At the r²SCAN level, KCuO (No. 63) shows a D_calc of 3.09 g cm⁻³, an E_compound − E_competing phases of 19 meV per atom and a cohesion energy of 3.60 eV per atom. As measured, KCuO (KAgO type, I-4m2) has a density of 3.32 g/cm³ (X-ray density).
At the r2SCAN+rVV10 level, BaCuTe2 (P4/nmm) shows a D_calc of 6.24 g cm⁻³, a cohesion energy of 3.92 eV per atom and a density of states at the Fermi level of 0.184 per eV per atom.
According to r2SCAN+rVV10, AgBaO₂ (No. 123) has a D_calc of 6.99 g cm⁻³, an E_compound − E_competing phases of -19 meV per atom, a cohesion energy of 4.45 eV per atom and a density of states at the Fermi level of 0.15 per eV per atom.
At the r2SCAN+rVV10 level, NiBi₆Br (No. 12) shows a D_calc of 9.04 g cm⁻³, an E_compound − E_competing phases of 46 meV per atom, a cohesion energy of 2.80 eV per atom and a density of states at the Fermi level of 0.28 per eV per atom.
At the r²SCAN level, NbSe₂Cl₂ (No. 12) shows a D_calc of 4.28 g cm⁻³, an E_compound − E_competing phases of 2 meV per atom and a cohesion energy of 3.94 eV per atom.
According to r²SCAN, aluminum vanadate (AlVO₄) (No. 131) has a D_calc of 3.73 g cm⁻³ and a cohesion energy of 6.09 eV per atom.
According to r2SCAN+D4, Hg3PtSe2F6 (P-3m1) has a D_calc of 7.56 g cm⁻³ and an E_compound − E_competing phases of 123 meV per atom.
According to BEEF-vdW, Cs₂Ta₃TcO₁₂ (No. 160) has a D_calc of 6.12 g cm⁻³.
At the r2SCAN+rVV10 level, KNa₂NiGe₃ (No. 63) shows a D_calc of 3.61 g cm⁻³, an E_compound − E_competing phases of 69 meV per atom, a cohesion energy of 3.07 eV per atom and a density of states at the Fermi level of 0.20 per eV per atom.
According to r²SCAN, Hf₂NiBeSi₂ (No. 187) has a D_calc of 9.05 g cm⁻³, an E_compound − E_competing phases of 103 meV per atom, a cohesion energy of 5.78 eV per atom and a density of states at the Fermi level of 0.58 per eV per atom.
According to r²SCAN, LuBe5 (P6/mmm) has a D_calc of 5.52 g cm⁻³, an E_compound − E_competing phases of 1 meV per atom, a cohesion energy of 4.06 eV per atom and a density of states at the Fermi level of 0.23 per eV per atom.
According to r²SCAN, AuSiSb (No. 160) has a D_calc of 6.84 g cm⁻³, an E_compound − E_competing phases of 134 meV per atom and a cohesion energy of 3.44 eV per atom.
At the r²SCAN level, NbNi₄Ga₃ (No. 229) shows a D_calc of 8.79 g cm⁻³, an E_compound − E_competing phases of 146 meV per atom, a cohesion energy of 4.45 eV per atom and a density of states at the Fermi level of 0.69 per eV per atom.
According to r²SCAN, BaAlSiH (No. 156) has a D_calc of 3.78 g cm⁻³, an E_compound − E_competing phases of -75 meV per atom and a cohesion energy of 3.70 eV per atom.
According to r2SCAN+rVV10, Cs2K8U5O20 (C2/m) (no spin) has a D_calc of 5.50 g cm⁻³ and a cohesion energy of 5.61 eV per atom.
According to r2SCAN+rVV10, BiI3 (R-3c) has a D_calc of 5.87 g cm⁻³, an E_compound − E_competing phases of 60 meV per atom and a cohesion energy of 2.18 eV per atom. When BiI3 (R-3) is measured, the cohesive energy is 1.62 eV per atom (heats of formation). When BiI3 (hexagonal layered, R-3) is measured, the density is 5.8 g/cm³.
According to r²SCAN, Heusler Ru₂VGa has a D_calc of 10.06 g cm⁻³, an E_compound − E_competing phases of -145 meV per atom, a cohesion energy of 5.58 eV per atom and a density of states at the Fermi level of 0.13 per eV per atom.
At the r2SCAN+rVV10 level, Ta2SbS4 (P-3m1) shows a D_calc of 7.05 g cm⁻³, an E_compound − E_competing phases of 30 meV per atom, a cohesion energy of 5.55 eV per atom and a density of states at the Fermi level of 0.43 per eV per atom.
According to r2SCAN+rVV10, CsLuF₄ (No. 63) has a D_calc of 5.11 g cm⁻³ and a cohesion energy of 5.42 eV per atom.
According to r²SCAN, KIr₂Ge₂ (No. 139) has a D_calc of 9.57 g cm⁻³, an E_compound − E_competing phases of 4 meV per atom, a cohesion energy of 4.93 eV per atom and a density of states at the Fermi level of 0.40 per eV per atom.
At the r²SCAN level, LiThCuAs₂ (No. 156) shows a D_calc of 7.27 g cm⁻³, an E_compound − E_competing phases of 18 meV per atom and a cohesion energy of 4.40 eV per atom.
At the r²SCAN level, thallium(I) arsenate (Tl₃AsO₄) (No. 44) shows a D_calc of 7.96 g cm⁻³, an E_compound − E_competing phases of 34 meV per atom and a cohesion energy of 3.71 eV per atom.
According to r²SCAN, LiLuO₂ (No. 141) has a D_calc of 7.47 g cm⁻³, an E_compound − E_competing phases of 8 meV per atom and a cohesion energy of 6.03 eV per atom.
At the GGA-PBEsol level, RaCaSb (No. 139) shows a D_calc of 5.66 g cm⁻³ and a density of states at the Fermi level of 0.38 per eV per atom.